First-principles data

[r²SCAN+rVV10] Ho2Te5 [Cmcm]: formation energy = -1.19 eV/atom